Calculated properties

According to WC, ScMnC2 (P4/nmm) has a theoretical band gap of 0.00 eV.
According to r²SCAN, tantalum antimonide (Ta₅Sb) (P2/m) has a shortest distance from Ta to another atom of 2.846 Å.
According to PBEsol+DMFT, strontium iron selenide (SrFe₂Se₄) (I4/m) ((001)-plane biaxial strain: +0.8%) has a largest lasting moment of a d shell in the paramagnet of 1.061 μB, a largest instantaneous moment of a d shell of 2.079 μB and a mass enhancement of the quasiparticles of 2.280.
At the PET-OMat-S (machine-learned potential) level, the Nb-In compound Nb₄In₃ (I4/mmm) shows a lowest optical phonon at the zone centre (negative if imaginary) of 72.23 cm⁻¹.
According to r²SCAN, cesium uranium oxide (Cs₂UO₄) (I4/mmm) has a lowest optical phonon at the zone centre (negative if imaginary) of 67.21 cm⁻¹, a mean electronic relative permittivity of 3.803, a long-wavelength refractive index (mean over directions) of 1.950 and a birefringence (extraordinary less ordinary index) of -0.205.
According to DFT-LDA, the Co-Ga compound Co₄Ga (I4/m) (remark: without LO-TO splitting) has a highest zone-center phonon of 280 cm⁻¹.
At the GW (G0W0@r2SCAN) level, Pb₃Si₃N₈ (P-6) (under biaxial strain of +1.6% in the (0001) plane, other dimensions fixed) shows a theoretical smallest direct gap of 0.891 eV.
At the GGA-PBEsol level, NaAg₂GeSi (I4mm) shows a density of 5.811 g/cm³, a mean distance to the nearest neighbour of 2.608 Å, a lattice constant a of 4.364 Å, a lattice constant c of 10.19 Å and a mean distance from the Na site to its 16 nearest neighbours of 3.328 Å.